At the r2SCAN level, a free-standing 1.1 nm thick (11-20) film of Os (space group P63/mmc) (8 atomic layers) (remark: the relaxation wasn't fully converged; magnetic here, unlike the bulk, perhaps spuriously) shows a geometry-optimised interlayer separation (layers 1 and 2 from the top) of 1.242 Å, a geometry-optimised interlayer separation (layers 2 and 3 from the top) of 1.378 Å and a geometry-optimised interlayer separation (layers 3 and 4 from the top) of 1.376 Å.
At the r2SCAN level, a free-standing 1.74 nm thick (112) film of TaP (space group I41md) (16 atomic layers, unlike faces with the top one Ta-terminated) (remark: magnetic here, unlike the bulk, perhaps spuriously) shows a relaxed interlayer distance between layers 1 and 2 from the top (negative because their order is reversed) of -0.054 Å, a geometry-optimised interlayer separation (layers 2 and 3 from the top) of 1.972 Å and a geometry-optimised interlayer separation (layers 3 and 4 from the top) of 0.464 Å.
At the r2SCAN level, an unsupported 1.86-nm-thick nanosheet with (100) faces, made of AlNi (space group Pm-3m, cubic) (13-atomic-layer slab with two Al-terminated surfaces) shows a geometry-optimised interlayer separation (layers 1 and 2 from the top) of 1.323 Å, a geometry-optimised interlayer separation (layers 2 and 3 from the top) of 1.493 Å and a geometry-optimised interlayer separation (layers 3 and 4 from the top) of 1.441 Å.
At the r2SCAN level, an unsupported 0.64-nm-thick nanosheet with (110) faces, made of AlIr (space group Pm-3m, cubic) (3-atomic-layer slab, ordered H adsorption on the top side at a coverage of 7.9 × 10¹⁴ atoms/cm²) shows a geometry-optimised interlayer separation (layers 1 and 2 from the top) of 2.129 Å and a geometry-optimised interlayer separation (layers 2 and 3 from the top) of 2.118 Å.